When Mn replacing Si (MnSi) in 3C-silicon carbide (F-43m) (3C polytype, charge -2, spin 5/2, about Td symmetry, nucleus: C with 4 Si at 1.88 to 1.89 Å, 5.66 Å from the atom with the most spin, mean of 4 alike) is calculated with r2SCAN on HSE06 geometries (remark: in a test radical the isotropic part was over 25% off the all-electron value), the isotropic ¹³C hyperfine coupling constant is 0.96 MHz and the ¹³C anisotropic hyperfine parameter b (A∥ = a + 2b) is 0.08 MHz.
When a defect pair of Ca replacing Al and C replacing N (CaAl–CN) in aluminum nitride (AlN) (charge -1, spin 1/2, about C3v symmetry, nucleus: C with 3 Al at 1.92 Å and 1 Ca at 2.25 Å, part of the defect and with the most spin) is calculated with PBEsol on HSE06 geometries, the isotropic ¹³C hyperfine coupling constant is 40.3 MHz, the ¹³C anisotropic hyperfine parameter b (A∥ = a + 2b) is 57.8 MHz and the spin-up minus spin-down electron count in the atom's Voronoi cell is 0.655 electrons.
We ran PBEsol on HSE06 geometries on a defect pair of a vacancy and a Be substitutional (VC–BeC) in cubic diamond (carbon) (charge +1, spin 1/2, about Cs symmetry, nucleus: C with 3 C at 1.51 to 1.53 Å and 1 Be at 1.95 Å, 2.67 Å from the atom with the most spin, mean of 2 alike) (remark: may not be the lowest state of this charge) and found that its isotropic ¹³C hyperfine coupling constant is 12.4 MHz, its ¹³C anisotropic hyperfine parameter b (A∥ = a + 2b) is 4.25 MHz and its spin-up minus spin-down electron count in the atom's Voronoi cell is 0.037 electrons.